{"formula": "*WO(CH3)Cl3 + *H → *WOCl3 + *CH4 on W(110)", "xc": "RPBE//rev-vdW-DF2", "remark": "the barrier may be far too high, as the path may not begin at the reactant's lowest pose", "activation energy relative to the separately adsorbed reactants [eV]": 1.26}
{"formula": "reaction Rh(acac)(cod)* + O* → Rh(acac)* + cyclo[CH(O)CH2CH2CHCHCH2CH2CH]* on Rh(211)", "case": "acac: acetylacetonate, cod: 1,5-cyclooctadiene", "xc": "optB88-vdW//rev-vdW-DF2", "remark": "the same calculation in rev-vdW-DF2 missed its lab check; the barrier may be far too high, as the path may not begin at the reactant's lowest pose; only an estimate, as no saddle converged", "activation energy relative to the separately adsorbed reactants [eV]": 1.85}
{"formula": "the reaction Ir(cod)* + O* → Ir(cyclo[CCH2CH2CHCHCH2CH2CH])* + OH* on Ir(100)", "case": "cod: 1,5-cyclooctadiene", "xc": "RPBE//rev-vdW-DF2", "activation energy relative to the separately adsorbed reactants [eV]": 1.21}
{"formula": "reaction TiCp2* + H* → Ti(Cp)* + CpH* on Si-terminated TiSi(210) (axes b < c < a)", "xc": "RPBE//rev-vdW-DF2", "remark": "the surface itself rearranges; the path may rise further; a lower minimum lies just before the saddle; only an estimate, as no saddle converged", "activation energy relative to the separately adsorbed reactants [eV]": 1.32}
{"formula": "the reaction Ni(C2H5)Cl* + H* → NiCl* + C2H6* on Al-terminated Ni2Al3(10-11)", "xc": "r2SCAN+rVV10//rev-vdW-DF2", "remark": "the same calculation in rev-vdW-DF2 missed its lab check; the saddle is only one stage's, and another may be higher; DFT didn't follow the whole path", "activation energy relative to the separately adsorbed reactants [eV]": 0.99}
{"formula": "reaction of adsorbed NH3 with adsorbed Cl to give adsorbed NH2 and adsorbed HCl on Ru(0001) pre-covered with 5.9 Cl atoms per nm²", "case": "surface cell area 1.02 nm²", "xc": "RPBE//rev-vdW-DF2", "activation energy relative to the separately adsorbed reactants [eV]": 2.18, "E_TS − E(separately adsorbed products) [eV]": 0.67}
{"formula": "surface reaction MoF5* + SiCl3* → MoF4* + SiCl3F* on an Mo/Si-terminated (110) slab of tetragonal MoSi2", "xc": "RPBE//rev-vdW-DF2", "activation energy relative to the separately adsorbed reactants [eV]": 0.67}
{"formula": "surface reaction Al(CH3)3F(ads) + PtF5(ads) → Al(CH3)2F(ads) + Pt(CH3)F5(ads) on Pt(111)", "xc": "r2SCAN+rVV10//rev-vdW-DF2", "remark": "the same calculation in rev-vdW-DF2 missed its lab check; a bond is so stretched that an adsorbate may be little more than its pieces; a lower minimum lies just before the saddle; only an estimate, as no saddle converged", "activation energy relative to the separately adsorbed reactants [eV]": 1.29}
{"formula": "reaction Ti(CH3)2Cp2* + H* → Ti(CH3)Cp2* + CH4* on Si/Ti-terminated Ti5Si3(0001)", "xc": "r2SCAN+rVV10//rev-vdW-DF2", "remark": "the same calculation in rev-vdW-DF2 missed its lab check; run without spin, with rev-vdW-DF2's change with spin added; the program warned about an electronic state", "activation energy relative to the separately adsorbed reactants [eV]": 2.53}
{"formula": "reaction Mo(C6H6)2* + O* → Mo(cyclo[CCHCHCHCHCH])(C6H6)* + OH* on Mo(321) precovered with 10.8 O per nm²", "case": "surface cell area 1.67 nm²", "xc": "rev-vdW-DF2", "remark": "this method missed its lab check on clean surfaces' barriers; includes a transfer of charge that depends on the cell, and is probably overstated; an adsorbed state may be short-lived; it may split as it lands; the barrier may be too high, as the path starts above the reactants' lowest state", "activation energy relative to the separately adsorbed reactants [eV]": 2.38}
{"formula": "reaction Al(C2H5)3Br* + ZrBr3* → Al(C2H5)2Br* + Zr(C2H5)Br3* on D0₂₃-structured ZrAl3(110) with Al termination", "xc": "RPBE//rev-vdW-DF2", "activation energy relative to the separately adsorbed reactants [eV]": 0.73}
{"formula": "surface reaction RuF5* + AlH2* ⟶ RuF4* + AlH2F* on the Al/Ru-terminated RuAl(110) slab", "xc": "r2SCAN+rVV10//rev-vdW-DF2", "remark": "the same calculation in rev-vdW-DF2 missed its lab check; the saddle has no imaginary mode on a rigid slab; a lower minimum lies just before the saddle; the slab's lower magnetic state isn't used; the top lies below the separated reactants or products", "activation energy relative to the separately adsorbed reactants [eV]": -0.13}
{"formula": "SiH4_ads + F_ads → SiH3_ads + HF_ads on mixed Si/Ti-terminated C54-TiSi2(131) (a < b < c)", "xc": "rev-vdW-DF2", "remark": "this method missed its lab check; a lower path, on which other bonds change too, may exist", "activation energy relative to the separately adsorbed reactants [eV]": 1.87}
{"formula": "surface reaction Ni(tmeda)(CH3)Cl(a) + H(a) → Ni(tmeda)Cl(a) + CH4(a) on a Ni(111) slab", "case": "tmeda: tetramethylethylenediamine", "xc": "optB88-vdW//rev-vdW-DF2", "remark": "the same calculation in rev-vdW-DF2 missed its lab check; only an estimate, as no saddle converged; further bonds break past the saddle", "activation energy relative to the separately adsorbed reactants [eV]": 0.73}
{"formula": "the reaction CoCp(CO)2* + H* → Co(CO)2* + CpH* on Si-terminated CoSi2(111) precovered with 8.1 H per nm²", "case": "1.49 nm² cell", "xc": "RPBE//rev-vdW-DF2", "remark": "the layer has a lower arrangement that the search missed; the saddle has no imaginary mode on a rigid slab; a lower path, on which other bonds change too, may exist; the barrier may be too low, as DFT didn't follow the whole path; a lower path may have been missed; DFT didn't follow the whole path", "activation energy relative to the separately adsorbed reactants [eV]": 2.16}
{"formula": "reaction ZrF4* + Si* → ZrF3* + SiF* on Si-terminated ZrSi2(021) (axes c < a < b)", "xc": "rev-vdW-DF2", "remark": "this method missed its lab check; the saddle is only one stage's, and another may be higher; DFT didn't follow the whole path", "activation energy relative to the separately adsorbed reactants [eV]": 0.71}
{"formula": "the reaction MoO(NH2)Cl3* + H* → MoO(NH2)Cl2* + HCl* on Mo/N-terminated β-Mo2N(001)", "xc": "optB88-vdW//rev-vdW-DF2", "remark": "the same calculation in rev-vdW-DF2 missed its lab check; a much lower path may exist; the path's real top is probably higher; only an estimate, as no saddle converged", "activation energy relative to the separately adsorbed reactants [eV]": 4.32}
{"formula": "the reaction Ti(N(CH3)2)Cp(NH)* + H* → TiCp(NH)* + HN(CH3)2* on N/Ti-terminated TiN(100)", "xc": "RPBE//rev-vdW-DF2", "remark": "the saddle is only one stage's, and another may be higher; DFT didn't follow the whole path", "activation energy relative to the separately adsorbed reactants [eV]": 1.46}
{"formula": "elementary step HfNI2* + H* → HfNI* + HI* on Hf/N-terminated HfN(100)", "xc": "rev-vdW-DF2", "remark": "this method missed its lab check; close to its periodic image, so may depend on the cell's size; freeing the products takes more than this barrier; the path's real top is probably higher; only an estimate, as no saddle converged; a reactant or product has no intact minimum", "activation energy relative to the separately adsorbed reactants [eV]": 3.03}
{"formula": "the reaction Ni(CH2CHCH2)(Cp)* + H* → Ni(CH2CHCH2)* + CpH* on Ni-terminated δ-Ni2Si(100) (axes b < a < c) precovered with 7.6 H per nm²", "case": "1.05 nm² cell", "xc": "rev-vdW-DF2", "remark": "this method missed its lab check on clean surfaces' barriers; the layer rearranges into a higher form than its reference, and a lower one may exist; an adsorbate's ring lies on the surface, and has nearly left its metal; the barrier may be too low, as DFT didn't follow the whole path; DFT didn't follow the whole path", "activation energy relative to the separately adsorbed reactants [eV]": 0.50}
{"formula": "reaction IrCl3* + Si* → IrCl2* + SiCl* on Si-terminated IrSi(011) (axes b < a < c) precovered with 7.6 Si per nm²", "case": "surface cell area 1.57 nm²", "xc": "rev-vdW-DF2", "remark": "this method missed its lab check on clean surfaces' barriers; an adsorbed state may be short-lived; it may split as it lands; the surface itself rearranges", "activation energy relative to the separately adsorbed reactants [eV]": 0.92}
{"formula": "the reaction Al(CH3)3* + CuCl* → Al(CH3)3Cl* + Cu* on Al/Cu-terminated η2-CuAl(001) (axes b < c < a)", "xc": "r2SCAN+rVV10//rev-vdW-DF2", "remark": "the same calculation in rev-vdW-DF2 missed its lab check; only an estimate, as no saddle converged; further bonds break past the saddle", "activation energy relative to the separately adsorbed reactants [eV]": 1.05}